Computed values

DFT-r2SCAN predicts that a Zn atom (bonded to 5 O; 2.84 Å from the defect) at interstitial H (charge -1; as H on metal; nearest metals Ga at 1.6 Å, Zn at 2.5 Å, Zn at 2.8 Å, Ga at 3.1 Å and Ga at 3.2 Å) in InGaZnO4 quenched into the amorphous state at 270 K ps⁻¹ (remark: not checked against measurements; a learned potential made the glass; usually not the lowest form at this charge; without the cell's charged background, about 0.2 eV higher per unit of positive charge; with the core hole its sign may differ) has an initial-state Zn 1s core-level binding energy shift relative to the Zn average in the defect-free film of -0.04 eV and an initial-state chemical shift of the Zn 1s XPS binding energy from the same atom's defect-free value of 0.05 eV.